Computed values

rev-vdW-DF2//r²SCAN+rVV10 predicts that the etch step (*NH)2(*O)SiF + HF(g) + HF(g) → (*NH)(*O)SiF2···*NH2 + HF(g) (HF adding across the Si-N back bond, with a second HF as the proton's relay; NH in place of two of the site's O neighbours) on hydroxylated α-cristobalite SiO2(101) with 4.9 single silanols per nm² (surface unit cell of 1.63 nm²) (remark: r2SCAN+rVV10 missed its lab check on barriers; a higher saddle may lie on the way; the saddle covers only a later part of the step; the saddle covers only part of the step) has a reverse activation energy from the adsorbed products of 0.28 eV. HSE06 ΔSCF on r²SCAN geometries gives a metal with a share of the trapped electrons at an O vacancy holding one H (charge -1; with two electrons trapped on metals) in a-InGaZnO (In:Ga:Zn = 2:3:1) (remark: not checked against measurements; a learned potential made the glass; most sites may ionize in a larger cell; most sites are probably less stable than at charge +1) a 1σ scatter in ΔE_B(Ga 2p) over 5 sites where the atom is Ga of 0.24 eV.